Computed values

Q: What does r²SCAN+rVV10 give for NaHf2Te4 [No. 10]?
A: The average Na Bader charge is 0.85 e, the average Hf Bader charge is 1.76 e and the average Te Bader charge is -1.09 e.